DFT (LDA) predicts that trigonal TlPbCsCl6 (space group P312) (remark: doubtful: it relaxed to a cell whose proportions differ from the given one's by over 8%) has a lowest optical phonon at the zone centre (negative if imaginary) of -28.17 cm⁻¹.
PET-OMat-S+D3(BJ) (machine-learned potential) gives monoclinic AlZnCuSe3 (space group Cm) a lowest optical phonon at the zone centre (negative if imaginary) of 52.47 cm⁻¹.
DFT-r2SCAN predicts that chalcopyrite CuInSe2 (space group I-42d) has a lowest optical phonon at the zone centre (negative if imaginary) of 57.93 cm⁻¹.
DFT-r2SCAN predicts that rhombohedral Cu3AsSe3S (space group R3m) has a lowest optical phonon at the zone centre (negative if imaginary) of 64.46 cm⁻¹.
DFT (LDA) gives tetragonal PbHgCuAgTe4 (space group I-4) a lowest optical phonon at the zone centre (negative if imaginary) of 31.27 cm⁻¹.
DFT-HSE06 predicts that tetragonal CuIrW2 (space group I4/mmm) has a lowest optical phonon at the zone centre (negative if imaginary) of 80.84 cm⁻¹.
DFT-r2SCAN predicts that orthorhombic Zn2CdS3 (space group Cmc2_1) has a lowest optical phonon at the zone centre (negative if imaginary) of 43.36 cm⁻¹, a mean lattice thermal conductivity at 300 K of 10.29 W/(m K) and a mean lattice thermal conductivity at 300 K with a single isotope of each element of 10.76 W/(m K).
PET-OMAD-S (machine-learned potential) predicts that orthorhombic Ga3AlPBi3 (space group Pmm2) has a lowest optical phonon at the zone centre (negative if imaginary) of 29.94 cm⁻¹.
DFT-PBEsol gives trigonal InAl5As6 (space group P-31m) a lowest optical phonon at the zone centre (negative if imaginary) of 59.50 cm⁻¹.
PET-MAD-S 1.6 (machine-learned potential) predicts that hexagonal HgZnAg8Sr2 (space group P-6m2) has a lowest optical phonon at the zone centre (negative if imaginary) of 40.08 cm⁻¹.
DFT-HSE06 gives hexagonal MoCdN2 (space group P6_3/mmc) a lowest optical phonon at the zone centre (negative if imaginary) of 56.05 cm⁻¹.
DFT-PBEsol predicts that trigonal Ga3InP3As (space group P3m1) has a lowest optical phonon at the zone centre (negative if imaginary) of 49.26 cm⁻¹.